Computed values

Q: What does DFT-HSE06 give for TaTiSi [P4/mbm] (1 + 1 superlattice)?
A: The volume is 15.6 Å³ per atom.

Task: estimate the DFT-r2SCAN result for Ba2ZrPbO6 [C2/m] (remark: doubtful).
Answer: hole mass (harmonic mean over directions) 1.938 m_e

Task: estimate the r2SCAN+SOC result for LaAuAlGa2 [Imm2].
Answer: density of states within about 0.4 eV of the Fermi level 0.258 states/eV per atom

Q: What does EAM (force field) give for TiTaCo [Fmmm]?
A: The volume is 15.6 Å³ per atom.

Task: estimate the MACE-MPA-0 (machine-learned potential) result for Hf2Ti2PdCu [Cmm2] (2 + 2 superlattice).
Answer: energy of formation -0.28 eV per atom

Q: What does BEEF-vdW give for Rb2SrCaP2 [P-4m2]?
A: The volume is 36.1 Å³ per atom.

Q: What does DFT-HSE06 give for chalcopyrite cadmium silicon phosphide?
A: The volume is 21.2 Å³ per atom.

Task: estimate the sX-LDA result for an atomically thin sheet of Pb2Bi2S5 (two layers, parallel, S over Bi).
Answer: computed band gap 1.04 eV

Q: What does DFT-HSE06 give for Al2PBi [R-3m]?
A: The density of states within about 0.4 eV of the Fermi level is 0.336 states/eV per atom.

Q: What does DFT (LDA) give for WFePt2 [P4/mmm]?
A: The elastic constant C13 is 202.8 GPa, the elastic constant C33 is 434.5 GPa, the elastic constant C44 is 170.0 GPa, the largest spin moment on one atom is 2.813 μB, the orbital moment of the most magnetic element is 0.065 μB and the Poisson's ratio (Hill average) is 0.278.

Task: estimate the PET-OMat-S (machine-learned potential) result for CaCoAuSiGe [P-4m2] (2 + 2 superlattice).
Answer: energy of formation -0.40 eV per atom

Q: What does DFT-r2SCAN give for ZrTaSiGe3 [Pmm2] (1 + 1 superlattice)?
A: The density is 8.574 g/cm³, the mean distance to the nearest neighbour is 2.757 Å, the lattice constant a is 4.759 Å, the lattice constant b is 4.761 Å, the lattice constant c is 8.858 Å and the mean distance from Ta to its 10 nearest neighbours is 2.749 Å.